Compound	Space group	Case	Functional	Remark	Result
monoclinic BiSbTe$_3$	P2/m	W$_\text{Sb}$ center, ordered phase of the alloy	hybrid DFT (HSE06)	an unsure finite-size correction; spin-orbit coupling matters here, and is left out; less sure for a partly filled d or f shell; a charge may not be stable; this method missed its lab check	transition level above valence band (+1/0) 0.02 eV; transition level below conduction band (+1/0) 0.61 eV
selenium-doped SnO$_2$ (space group P42/mnm) with 3.12% of the oxygen substituted (1.7×10²¹ dopant atoms/cm³)	-	dopants neutral and periodically arranged, cell fixed at undoped r2SCAN, Wyckoff site symmetry m, no SOC	DFT (r2SCAN)	not checked against measurements	calculated band gap of the undoped host 1.787 eV
ordinary-density a-SiO$_2$ constructed with a bond-switching algorithm	-	reaction Si-O + HBr → Si-Br + H-O of one molecule with one Si-O bond, scission of a representative 1.6 Å bond, with 4 O around the attacked silicon and 2 Si subtending 147° at the leaving oxygen	r2SCAN+rVV10	not checked against measurements; the glass is a bond-switching model	energy of the molecule beside the bond before it reacts (relative to the free gas and the empty glass) 0.02 eV
bare β-Ga2O3(010)	-	Si atom (in C3H9Si; bonded to 3 C, and to O of the surface) of reacted SiHMe3 (split into C3H9Si (on O) and H (on Ga)), coverage 0.73 per nm²	r2SCAN on r2SCAN+rVV10 geometries	the surface is metastable, as it has a lower form; other products may be lower	Bader charge of Si (ground state) 2.88 e; Bader charge of Si (with the core hole, counting its charge) 2.18 e; adsorbate's gain of Bader electrons with the core hole (which overstates the charge transfer) 0.23